Computed values

Formula & Symmetry & Case & Functional & Remark & Result \\
\hline
polar orthorhombic (Pca21) Hf$_{0.5}$Zr$_{0.5}$O$_{2}$ with Mn on 6.25% of the cation sites and compensating vacancies on 3.12% of the O sites & - & stress-free, one quasi-random Hf15Zr15Mn2O62 cell & r2SCAN+rVV10 & - & cell volume per cation 33.55 Å3; mean polar displacement of the anions from their fluorite sites 0.265 angstrom; net cell spin moment with initial moments aligned parallel 10 μ_B \\
methylated a-SiO$_{2}$ slab modeling SiOCH, bearing 2.8 Si-CH$_{3}$ groups and 1.4 OH groups per nm² & - & 2,2,6,6-tetramethyl-3,5-heptanedione (enol) adsorbed, 1.45 nm² cell & transition-state theory on HSE06-D3(BJ)//r2SCAN+rVV10 & not checked against measurements; one patch of a glass that a learned potential made; the slab may have a lower form & Arrhenius activation energy of molecular desorption at 250 °C 1.04 eV; log10 of the molecular desorption rate constant in s⁻¹ at 150 °C 6.4; log10 of the molecular desorption rate constant in s⁻¹ at 250 °C 8.8; log10 of the molecular desorption rate constant in s⁻¹ at 350 °C 10.4; log10 of the molecular desorption rate constant in s⁻¹ at 450 °C 11.5 \\
amorphous indium gallium zinc oxide with an atomic ratio of In:Ga:Zn = 3:2:1 & - & In atom (bonded to 5 O at 2.08 to 2.32 Å), defect-free, quenched sample 1 & r2SCAN & such values missed their lab check, which had only other elements; a learned potential made the glass & ¹¹⁵In quadrupolar coupling constant C_Q -291 MHz; quadrupolar asymmetry parameter η$_{Q}$ 0.27 \\
amorphous HfO$_{2}$ surface bearing 6.7 OH groups per nm² & - & bis(ethylcyclopentadienyl)ruthenium adsorbed on a full inhibitor layer of butanethiol (bound by BuSH + OH* → C4H9S* + H2O; 3.3 per nm²), 1.19 nm² cell & r2SCAN+rVV10 & not checked against measurements; one patch of a glass that a learned potential made & adsorption energy for molecular (undissociated) adsorption, negative if favourable -0.81 eV \\
macedonite (lead(II) titanate) & - & Y$_\text{Pb}$ defect & DD-RSH-CAM & a further charge may be stable; this method missed its lab check & highest stable charge state 1 e; lowest stable charge state q 0.00 e \\
unsaturated bond on a Ga atom bonded to three N atoms, close to the interface of Al$_{2}$O$_{3}$ on Al$_{0.25}$Ga$_{0.75}$N(0001) & - & 0.9 Å into the Al0.25Ga0.75N from interface 1, the Ga face, (0001), of Al0.25Ga0.75N against Al2O3, total charge 0, reaction: Ga• + NH3 → Ga-NH2 + H & RPBE & one path at one site in one model; the released atom ends up bonded, not free; not checked against measurements & ΔE$_{TS}$ vs. DB⁰ + NH$_{3}$(g) 3.11 eV; final-state energy on the reaction path, measured from the unreacted neutral dangling bond and isolated NH$_{3}$ 2.77 eV \\
TS for gas-phase protolytic ligand exchange between WF$_{6}$ and HN(CH$_{3}$)$_{2}$ forming W(N(CH$_{3}$)$_{2}$)F$_{5}$ with release of HF & - & singlet path & ωB97X-D3(BJ) & - & magnitude of the imaginary vibrational frequency 219 cm^-1; Hirshfeld charge of the first reactant fragment -0.13 e \\
the gas-phase insertion MoO2I2 + SiH2 → MoO2(SiH2I)I & - & - & r2SCAN-D4//ωB97X-D3(BJ) & the same calculation in ωB97M-V missed its lab check on transition metals' reaction enthalpies; a species has a lower, rearranged form; the bond is only partly broken in the product & 298 K reaction enthalpy -198.0 kJ mol⁻¹ \\
a-In-Ga-O (cation ratio In:Ga = 1:2) & - & O atom (bonded to 1 In and 2 Ga; 3.02 Å from the defect) at interstitial H (charge -1; as H on metal; nearest metals Ga at 1.5 Å, Ga at 2.2 Å, Ga at 2.8 Å, Ga at 3.1 Å and Ga at 3.7 Å) & LAK on r2SCAN geometries & such values missed their lab check; a learned potential made the glass; usually not the lowest form at this charge; includes a lasting rearrangement of the glass & ¹⁷O quadrupolar coupling constant C_Q 3.61 MHz \\
bare Ru(0001) vs. methylated amorphous SiO$_{2}$ standing in for SiOCH, σ(Si-CH$_{3}$) = 2.8 nm⁻², σ(OH) = 1.4 nm⁻² & - & initial uptake of bis(ethylcyclopentadienyl)ruthenium after the inhibitor aniline (100 Pa; a layer with a one-molecule gap in each cell wherever it stays), precursor at 10 Pa & transition-state theory on optB88-vdW//r2SCAN+rVV10 (no better than guessing on published processes) & r2SCAN+rVV10 missed its lab check on sticking probabilities; first steps on ideal surfaces, not a film's selectivity; one patch of a glass that a learned potential made; the limits are for a further step that takes 1 s or no time; the slab may have a lower form; this approach missed its lab check on selectivity; uptake on Ru(0001) may be too high; uptake on SiOCH is rough & lower bound on the uptake rate on Ru(0001) relative to that on SiOCH at 150 °C, as log10 14.4; log10(uptake rate on Ru(0001) / uptake rate on SiOCH) at 150 °C, upper limit 18.1 \\
SrOs$_{2}$P$_{2}$ & I4/mmm, tetragonal & r2SCAN structure & LAK & - & a-axis ρ₀λ figure of merit in the constant-mean-free-path approximation 17.4 ×10⁻¹⁶ Ω m²; product of bulk resistivity and electron mean free path for current along c, with constant mean free path 28.9 ×10⁻¹⁶ Ω m²; product of bulk resistivity and electron mean free path ρ$_{0λ}$ (constant λ, conductivity averaged over directions) 20.1 ×10⁻¹⁶ Ω m² \\
an O vacancy near the interface of monoclinic HfO2(001) on amorphous SiO2 & - & 6.2 Å into the amorphous SiO2 from interface 2, at a site bonded to 2 Si, Fermi level at the VBM of monoclinic HfO2, against O2 molecules & HSE06 & one site in one model; includes a wider rearrangement of the stack; not converged with the cell's size; not checked against measurements & E$_{f}$ (q = +2) 0.12 eV \\
TiO$_{2}$/GeO$_{2}$ superlattice (rutile phase, (100) stacking) & - & 3 and 3 cation planes in turn, stress-free, space group P2/m, the ideal rutile cell's axes & PBEsol & the same calculation in r2SCAN+rVV10 missed its lab check; undoped rutile TiO2 comes out much too soft & frequency of the a-polarised soft phonon 253 cm^-1; soft TO mode frequency for E ∥ b 196 cm^-1; soft-mode frequency (E ∥ c) 72 cm^-1; ratio of the soft-mode dielectric strength to the ionic permittivity along a 0.85; relative contribution of the soft mode to the lattice dielectric constant along b 0.34; fraction of the c-axis ionic permittivity due to the soft mode 0.57 \\
free-standing (011) slab of polar orthorhombic (Pca21) Hf$_{0.5}$Zr$_{0.5}$O$_{2}$ with 4 cation layers & - & polar axis c, Hf and Zr in alternate planes, bare & r2SCAN+rVV10 & the same calculation in HSE06 missed its lab check; it may have no barrier to the lower form; only metastable; the k-mesh can miss a band edge & ionisation energy from the bulk band edge (polarisation's positive face) 6.26 eV; IE from the bulk valence band edge (P⁻ face) 6.76 eV \\
metallic silver & Fm-3m, cubic & Ag-site Sb at the (111) ISF, relative to its site in the bulk & PBEsol on rescaled r2SCAN geometries (VASP) & not checked against measurements & E$_{seg}$ (hexagonal stacking, 1.2 Å from the fault midplane) -0.083 eV; site energy at 3.6 Å from the fault center (cubic stacking) -0.039 eV \\
gas-phase dissociation ZnMe2(OMe2) → ZnMe2 + Me2O & - & - & PBE0-D3(BJ)//ωB97X-D3(BJ) & not checked against measurements & D_0 0.22 eV \\